compound & symmetry & system & measured & theory & remark & result \\
\hline
Zr4NbN4 & I4/m & (100) surface, 7.1 Å film & - & vdW-DF3-opt1 & - & calculated energy gap 0.00 eV \\
Pd3 Ti5 & No. 123 & (110) surface plane, film thickness 8.2 Å & - & r2SCAN & - & calculated energy gap 0.00 eV \\
Br2 Cl2 Mg1 Rb2 & No. 139 & (100) surface plane, film thickness 12.5 Å & - & r2SCAN & - & EA 1.47 eV \\
Ni1 Sn2 & No. 225 & neutral V$_{Ni}$, calculated in a cell of 24 atoms & - & PBEsol+DMFT & - & largest persistent d-electron local moment in the paramagnet 0.038 μB; maximum equal-time d-shell moment 0.953 μB \\
brownmillerite Ca$_2$Al$_2$O$_5$ & - & - & - & N12-SX & - & calculated energy gap 5.59 eV \\
LiCrS2 & C2/m & - & LiCrS2 (phase not stated): ordered moment 2.26 μB (for Cr, 4.2 K) & PBEsol & - & maximum site-projected spin moment 2.581 μB \\
As1 Ca2 Rh3 & No. 166 & Ag$_{Rh}$, site fraction 1/12 & - & LDA & - & electronic DOS in a window of about ±0.4 eV centered on the Fermi energy 0.526 states/eV per atom \\
As2 Fe1 U1 & No. 129 & - & - & LDA & - & electronic DOS in a window of about ±0.2 eV centered on the Fermi energy 1.520 states/eV per atom; maximum site-projected spin moment 0.000 μB \\
Ag2CuPS4 & I-4 & (100) surface, 8.3 Å film & - & HSE03 & - & ionization energy 6.13 eV \\
Fe1 Ga1 Nb1 Ni1 & No. 119 & - & - & HSE06 & - & calculated energy gap 0.00 eV \\
Al6NAsSb4 & C2 & neutral Sb vacancy (site 1 of 4), 36-atom cell, from the pure elements & - & r2SCAN+D3(BJ)-ATM+SOC & doubtful: it includes the strain energy of another functional's geometry & E$_f$ 2.49 eV \\
Mn1 Rh3 Ti4 & No. 123 & - & - & PET-OMat-S (machine-learned potential) & - & G$_{Hill}$ 55.11 GPa; Hill Young's modulus E$_H$ 150.2 GPa; C$_{11}$ 276.2 GPa; C$_{12}$ 113.7 GPa; C$_{13}$ 161.1 GPa; C$_{33}$ 219.3 GPa \\